We ran DFT (PBEsol) on Cu3Au-type VIr₃ (in the TaIr₃ lattice) and found that its single-crystal elastic constant C44 is 225.1 GPa, its ν (Hill average) is 0.198, its polycrystalline P-wave velocity is 5.300 km/s, its polycrystalline shear wave velocity is 3.252 km/s and its Debye temperature from elastic constants is 436.9 K.